DFT results

With HSE06, we obtain for nitrogen substituting for oxygen in amorphous Ga2O3 (on a threefold-coordinated O site with Ga neighbors at 1.84, 1.84 and 1.91 Å in the pristine host) (remark: a learned potential made the glass; not checked against measurements, and a related check on crystals missed; a single hole may be bound too weakly; one site in one model; may include the glass's own relaxation) a (+1/0) level's depth below the conduction band minimum of 2.40 eV, a (0/−1) level's depth below the conduction band minimum of 1.57 eV, a (+1/0) level relative to the valence band maximum of 1.22 eV and a (0/−1) level relative to the valence band maximum of 2.05 eV.